Simulation summary

an extra Zn atom in organosilicate glass (SiCOH) with CH2 as a quarter of its bridges, charge 0, mean over cells' lowest sites by r²SCAN+rVV10 on r²SCAN geometries (remark: not checked against measurements; the glass is a bond-switching model) => solution energy (against bulk Zn) 1.21 eV, solution energy (against a free Zn atom) -0.48 eV
an extra Ru atom in hydrogenated amorphous silicon, with 10% H, charge +2, Fermi level at mid-gap, mean over cells' lowest sites by r²SCAN+rVV10 on r²SCAN geometries (remark: not checked against measurements; a learned potential made the glass; charge or spin leaves the guest in some cells; the glass settled further in some cells) => solution energy (against bulk Ru) 0.58 eV, solution energy (against a free Ru atom) -6.09 eV